Simulation summary

Q: What does r²SCAN give for an O atom (bonded to 1 Ga and 3 Zn; 3.40 Å from the defect) at interstitial H (charge -1; as H on metal; nearest metals Zn at 1.6 Å, In at 2.0 Å, Zn at 3.0 Å, Ga at 3.1 Å and Zn at 3.2 Å) in amorphous mixed oxide of indium, gallium and zinc in the atomic proportions 5:1:6 (remark: such values missed their lab check; a learned potential made the glass; usually not the lowest form at this charge)?
A: The quadrupole coupling C_Q of ¹⁷O is 4.09 MHz and the field-gradient asymmetry η is 0.49.

Q: What does one-shot HSE06 on r2SCAN+rVV10 orbitals and geometries give for a free-standing slab model of the anatase (I41/amd) TiO₂ (112) surface containing 6 cation layers (after adsorption of 3 HF per 29 Å² on each of the two surfaces) (remark: not checked against measurements; some molecules are loosely bound and turn easily; sensitive to the arrangement of H)?
A: The change in ionisation energy from the bare film (from the bulk band edge, mean of both faces) is -0.08 eV.